Simulation summary

compound; system; method; remark; result
amorphous SiO2 with 4.1 OH per nm²; "(cyclopentadienyl)tris(dimethylamido)hafnium adsorbed on a full inhibitor layer of 2,2,6,6-tetramethyl-3,5-heptanedione (enol) (bound by Hthd + OH* → C11H19O2* + H2O; 1.4 per nm²), less one molecule per cell,, 1.45 nm² cell"; transition-state theory on HSE06-D3(BJ)//r2SCAN+rVV10; "not checked against measurements; one patch of a glass that a learned potential made; the slab has a lower form; with estimated vibrations"; "kB T² d ln k_des/dT for molecular desorption at 250 °C 1.01 eV; common logarithm of k_des in s⁻¹ for the molecularly adsorbed species leaving intact at 150 °C 7.1; common logarithm of k_des in s⁻¹ for the molecularly adsorbed species leaving intact at 250 °C 9.4; common logarithm of k_des in s⁻¹ for the molecularly adsorbed species leaving intact at 350 °C 10.9"
bare W(110); "Hf(NO3)4 adsorbed on a full inhibitor layer of aniline (bound by aniline → C6H6N* + ½ H2; 2.0 per nm²), less one molecule per cell,, 1.48 nm² cell"; transition-state theory on optB88-vdW//r2SCAN+rVV10; "not checked against measurements; the adsorbed precursor is ionized, so this holds only at about one per cell; with estimated vibrations"; "kB T² d ln k_des/dT for molecular desorption at 250 °C 0.92 eV; common logarithm of k_des in s⁻¹ for the molecularly adsorbed species leaving intact at 150 °C 6.7; common logarithm of k_des in s⁻¹ for the molecularly adsorbed species leaving intact at 250 °C 8.8; common logarithm of k_des in s⁻¹ for the molecularly adsorbed species leaving intact at 350 °C 10.2"
bare Ru(0001); "HfI4 adsorbed on a full inhibitor layer of aniline (bound by aniline → C6H6N* + ½ H2; 1.9 per nm²), less one molecule per cell,, 1.57 nm² cell"; transition-state theory on rev-vdW-DF2//r2SCAN+rVV10; "not checked against measurements; with estimated vibrations"; "kB T² d ln k_des/dT for molecular desorption at 250 °C 4.56 eV; common logarithm of k_des in s⁻¹ for the molecularly adsorbed species leaving intact at 150 °C -35.8; common logarithm of k_des in s⁻¹ for the molecularly adsorbed species leaving intact at 250 °C -25.4; common logarithm of k_des in s⁻¹ for the molecularly adsorbed species leaving intact at 350 °C -18.3"
amorphous Si3N4 surface with 4.3 NH2 nm⁻² and 4.3 NH nm⁻²; triethylaluminium adsorbed, cell footprint 1.16 nm²; transition-state theory on optB88-vdW//r2SCAN+rVV10; "not checked against measurements; one patch of a glass that a learned potential made; the slab has a lower form"; "kB T² d ln k_des/dT for molecular desorption at 250 °C 1.77 eV; common logarithm of k_des in s⁻¹ for the molecularly adsorbed species leaving intact at 150 °C -1.5; common logarithm of k_des in s⁻¹ for the molecularly adsorbed species leaving intact at 250 °C 2.5; common logarithm of k_des in s⁻¹ for the molecularly adsorbed species leaving intact at 350 °C 5.2; common logarithm of k_des in s⁻¹ for the molecularly adsorbed species leaving intact at 450 °C 7.2"